compound; theory; remark; result
Fe3Al2Si4(001) grown on rhombohedral MoS2(0001); r2SCAN+rVV10; this method failed a lab check: work of separation; work of separation 1.38 J/m²
R-3c LaCuO3(01-12) on P63mc MoN(10-10); r2SCAN+rVV10; -; "work of separation 4.58 J/m²; shortest distance across 1.84 Å; contact potential 2.13 eV"
LaSn3(100) grown on Y2MoO6(100); r2SCAN+rVV10; this method failed a lab check: work of separation; work of separation 1.33 J/m²
NbSi2(0001) grown on hexagonal BN(0001); r2SCAN+rVV10; this method failed a lab check: work of separation; work of separation 0.49 J/m²
P42/ncm AuI(001) on Fm-3m BaS(100); r2SCAN+rVV10; -; "work of separation 0.28 J/m²; shortest distance across 3.39 Å; interface dipole 0.35 eV"
Zn3Mo2O9(001) grown on Gd3NbO7(010); r2SCAN+rVV10; -; "work of separation 1.67 J/m²; shortest distance across 1.92 Å; interface dipole 0.98 eV"
Co(0001) on β-NaFeO2-structured LiGaO2(010); r2SCAN+rVV10; this method failed a lab check: a work of adhesion's change between two substrates; "work of separation 1.60 J/m²; work of adhesion (at most twice the metal's surface energy) 1.60 J/m²; contact angle 112 degrees"
ScSi(001) grown on MgAl2Se4(0001); r2SCAN+rVV10; this method failed a lab check: work of separation; work of separation 0.31 J/m²
R-3m KBiS2(11-20) on P63mc MgTe(10-10); r2SCAN+rVV10; -; "work of separation 0.50 J/m²; shortest distance across 2.45 Å; interface dipole -1.42 eV"
cubic GaN(100) grown on ScAlN2(010) [wurtzite (10-10)]; r2SCAN+rVV10; -; "work of separation 3.05 J/m²; shortest distance across 1.78 Å; interface dipole 2.01 eV"
Li2O(111) grown on MgAl2O4(111); r2SCAN+rVV10; -; "work of separation 2.90 J/m²; shortest distance across 1.71 Å; interface dipole 0.47 eV"
Pm-3n V3Sn(111) on P-1 Fe3Al2Si3(001); r2SCAN+rVV10; this method failed a lab check: work of separation; work of separation 4.64 J/m²
BiF3(010) grown on HgCdTe2(001) [zincblende (100)]; r2SCAN+rVV10; -; "work of separation 0.25 J/m²; shortest distance across 2.77 Å; interface dipole 0.16 eV"
YGe3(001) grown on InSe(0001) (P-6m2); r2SCAN+rVV10; this method failed a lab check: work of separation; work of separation 0.45 J/m²
Nb3Si2(110) grown on CsAgO(110); r2SCAN+rVV10; this method failed a lab check: work of separation; work of separation 1.81 J/m²
Cmcm Nb2B3(010) on Fm-3m CrN(100); r2SCAN+rVV10; this method failed a lab check: work of separation; work of separation 4.03 J/m²
bilayer AuTeI; r2SCAN+rVV10; -; "work of separation 0.254 J/m²; shear stiffness 10.5 GPa/nm; gap between the layers' outermost nuclei 2.532 Å"
P42/n Zr3Ge(110) on R3m MoS2(0001); r2SCAN+rVV10; this method failed a lab check: work of separation; work of separation 2.58 J/m²
YGa2(0001) grown on Cu(111); r2SCAN+rVV10; -; "work of separation 2.57 J/m²; shortest distance across 2.55 Å; contact potential -0.95 eV"
I-42d CuAlS2(103) on P4/mmm K2PdCl4(001); r2SCAN+rVV10; -; "work of separation 0.25 J/m²; shortest distance across 2.21 Å; interface dipole 1.49 eV"
AlP(110) grown on Cu3NbSe4(110); r2SCAN+rVV10; -; "work of separation 0.93 J/m²; shortest distance across 2.21 Å; interface dipole 0.53 eV"
Pt2Ge(10-10) grown on LaSe(100); r2SCAN+rVV10; -; "work of separation 2.33 J/m²; shortest distance across 2.85 Å; contact potential 2.91 eV"
cubic ZnS(110) grown on Bi2O2Se(103); r2SCAN+rVV10; -; "work of separation 0.61 J/m²; shortest distance across 1.97 Å; interface dipole 0.74 eV"
SnSe(010) (Cmcm) grown on LaYO3(001); r2SCAN+rVV10; -; "work of separation 0.82 J/m²; shortest distance across 2.17 Å; interface dipole 0.92 eV"
Pnnm Pd2B(010) on Fm-3m CoSi2(111); r2SCAN+rVV10; -; "work of separation 2.65 J/m²; shortest distance across 2.18 Å; contact potential -0.60 eV"
P-3m1 BaMg2Bi2(0001) on P63mc BeO(11-20); r2SCAN+rVV10; -; "work of separation 0.38 J/m²; shortest distance across 2.28 Å; interface dipole 0.80 eV"
InVO4(010) grown on CrI3(0001); r2SCAN+rVV10; -; "work of separation 0.18 J/m²; shortest distance across 3.17 Å; interface dipole 0.17 eV"
SiO2(101) (P41212) grown on Ba5Ta4O15(0001); r2SCAN+rVV10; -; "work of separation 0.39 J/m²; shortest distance across 2.51 Å; interface dipole 2.08 eV"
P4/nmm PaAs2(001) on P63/mmc Re(10-10); r2SCAN+rVV10; -; "work of separation 3.33 J/m²; shortest distance across 2.50 Å; contact potential -0.09 eV"
Fd-3m ZrW2(100) on Fm-3m CdO(100); r2SCAN+rVV10; this method failed a lab check: work of separation; work of separation 3.43 J/m²
Cu3Sn(001) grown on TaC(100); r2SCAN+rVV10; -; "work of separation 1.51 J/m²; shortest distance across 2.00 Å; contact potential 1.01 eV"
Dy(10-10) grown on Ag2SO4(111); r2SCAN+rVV10; this method failed a lab check: work of separation; work of separation 3.27 J/m²